Simulation summary

1. bare, unpassivated (110) NiAl, surface Al atom (bonded to 6 Ni and 3 Al, and to Cl of the adsorbate; 0.1 Å above the adsorbate-free surface's top heavy atom; one of 4 alike) beside intact adsorbed HfCl4, coverage = 1.08/nm2: PBEsol ΔSCF on r2SCAN+rVV10 geometries (remark: its lab check passed, but had no case like this) Al 2p3/2 binding energy shift relative to the substrate peak 0.34 eV
2. hydroxylated α-Al2O3(0001), with 15.3 bridging OH per nm², Al atom (in AlHO; bonded to O, and to 3 O of the surface) of the adsorbed product of the step (O)2AlMe* + H2O → (O)2Al(OH)* + CH4 (earlier: AlMe3 monomer binds at O-H and loses Me as CH4, then the grafted group loses Me as CH4 to another O-H), coverage 0.73 per nm²: r2SCAN ΔSCF on r2SCAN+rVV10 geometries (remark: not checked against measurements; the product may have lower forms) Al 2p3/2 binding energy shift relative to Al bonded to 3 C in gas-phase trimethylaluminum -1.55 eV, initial-state part of the Al 2p3/2 shift (relative to Al bonded to 3 C in gaseous AlMe3) -0.89 eV, final-state (screening) part of the Al 2p3/2 shift (relative to Al bonded to 3 C in gaseous AlMe3) -0.66 eV
3. adsorbate-free Cu(111), Al atom (in Al2Cl5; bonded to 3 Cl, and to 3 Cu of the surface; one of 2 alike) of reacted Al2Cl6 (split into Al2Cl5 (on Cu) and Cl (on Cu)), coverage = 1.14/nm2: r2SCAN ΔSCF on r2SCAN+rVV10 geometries (remark: not checked against measurements; other products may be lower) Al 2p3/2 CLS relative to Al coordinated to 4 Cl in an isolated Al<sub>2</sub>Cl<sub>6</sub> molecule, with the pre-adsorption surface work function added -3.64 eV, initial-state (IS) shift of the Al 2p3/2 core-electron binding energy from that of Al attached to 4 Cl in gaseous Al<sub>2</sub>Cl<sub>6</sub>, corrected by adding the adsorbate-free surface's work function -0.91 eV, Al 2p3/2 binding-energy shift due to final-state effects, relative to aluminum bonded to 4 chlorine atoms in gaseous Al<sub>2</sub>Cl<sub>6</sub>, after adding the work function of the surface without adsorbates -2.73 eV
4. α-cristobalite SiO2(101) with 4.9 single silanols per nm², Al atom (in C4H10AlO; bonded to O and C, and to 2 O of the surface) of the adsorbed product of the step O-H* + AlMe2(OiPr) → O-AlMe(OiPr)* + CH4, coverage 0.61 per nm²: PBEsol ΔSCF on r2SCAN+rVV10 geometries (remark: not checked against measurements; the product may have lower forms) Al 2p3/2 core-level shift relative to Al bonded to O and 2 C in gas-phase AlMe2(OiPr) -0.08 eV